LAK on r2SCAN geometries run on amorphous In-Ga-Zn oxide (In:Ga:Zn = 2:3:1), O atom (neighbours Ga at 1.82 Å (which has 3 O), Ga at 1.85 Å (4 O), Zn at 1.95 Å (4 O); 3.03 Å from the defect) at an O vacancy (charge +1; the missing O was bonded to 2 In and 2 Ga; nearest metals Ga at 1.9 Å, In at 2.3 Å, Ga at 2.5 Å, In at 2.8 Å and In at 3.6 Å) (remark: not checked against measurements; a learned potential made the glass; it may ionize in a larger cell; this form is never the stable one in HSE06) finished: ¹⁷O a_iso = -36.1 MHz, ¹⁷O hyperfine tensor eigenvalue closest to zero = -28.3 MHz, ¹⁷O HFC tensor principal value of intermediate magnitude = -28.4 MHz, principal value of A(¹⁷O) with the largest magnitude = -51.7 MHz
r2SCAN+rVV10 run on wurtzite AlN co-doped with Zn (4.17% of cation sites) and Ta (2.08% of cation sites), zero stress, one Al₄₅Zn₂TaN₄₈ special quasirandom structure (SQS), single-domain (remark: this method missed its lab check) finished: piezoelectric charge constant d33 = 5.7 pm/V, piezoelectric charge constant d31 = -2.3 pm/V, piezoelectric charge constant d15 = -2.7 pm/V, effective thin-film piezoelectric constant d33,f, clamped in plane, along c = 4.27 pm/V
r2SCAN+rVV10 run on perovskite compound CaTiO₃, film orientation: (110), biaxial strain: 0%, SG: P-1 (remark: not checked against measurements) finished: O contribution to the valence band maximum = 0.96, Ti weight at the conduction band minimum (CBM) = 0.94, O weight at the conduction band minimum (CBM) = 0.05
RPBE on rescaled r2SCAN geometries run on one additional H atom incorporated in an amorphous Ni₅₀Zr₅₀ matrix, 1 cell, minimum-energy site, neighbor distances d(Zr) = 2.05, 2.09, 2.16, 2.16 Å, excl. ZPE (remark: the same calculation in r2SCAN missed its lab check on diffusion barriers; a learned potential made the glass) finished: solution energy Es per dissolved atom at the energetically preferred site, from H₂ gas = -0.62 eV